First-principles data

[PET-MAD-S 1.6+D3(BJ) (machine-learned potential)] hexagonal Ga1 N6 Sc3 Y2 (space group P-6m2): bulk modulus = 144 GPa
[PBEsol] tetragonal Al1 Ga1 La6 Zn4 (space group I4/mmm): bulk modulus = 53 GPa
[EAM (force field)] Au7Cu (space group Fmmm): bulk modulus = 165 GPa
[PET-OMAD-S (machine-learned potential)] Y6Al2O (space group Fm-3m): bulk modulus = 64 GPa
[PBEsol] tetragonal Ba1 F4 Ge1 (space group P4/mmm) (remark: doubtful: the cell is unstable against strain in DFT): bulk modulus = 75 GPa
[EAM (force field)] Ti3Co2Cu (space group P-3m1): bulk modulus = 124 GPa
[PET-OMat-S (machine-learned potential)] MnHfF6 (space group P-1): bulk modulus = 61 GPa
[r²SCAN] monoclinic Be1 Mg1 Se2 (space group Cm): bulk modulus = 63 GPa
[PET-OMat-S (machine-learned potential)] rhombohedral Na1 S2 Sc1 (space group R3m): bulk modulus = 51 GPa
[SevenNet-l3i5 (machine-learned potential)] trigonal Ag1 Al2 Au2 La1 (space group P-3m1): bulk modulus = 78 GPa
[PET-OMat-S (machine-learned potential)] tetragonal Au1 Mg1 Ta2 (space group P4/mmm): bulk modulus = 123 GPa
[PET-OMat-S (machine-learned potential)] hexagonal Cu1 Ga3 Mg3 Pd2 (space group P-62m): bulk modulus = 80 GPa
[SevenNet-l3i5 (machine-learned potential)] tetragonal Al4 Cu1 In1 Y1 (space group P4/mmm): bulk modulus = 81 GPa
[r²SCAN] hexagonal Bi1 F6 Hg1 K1 (space group P-6): bulk modulus = 78 GPa
[HSE06] CsKH2 (space group R3m): bulk modulus = 12 GPa
[PBEsol] rhombohedral Ge1 Ta2 Ti3 (space group R-3m): bulk modulus = 154 GPa